| Compound | Space group | System | Functional | Average Pt 4f7/2 screening shift [eV] |
|---|---|---|---|---|
| RbPt3Bi2 | I4/mmm | element: Pt | DFT (r2SCAN) | 0.63 |
| Ba-Pt-Bi compound BaPt₂Bi₂ | P4/nmm, no. 129 | element: Pt | DFT (r2SCAN) | 0.68 |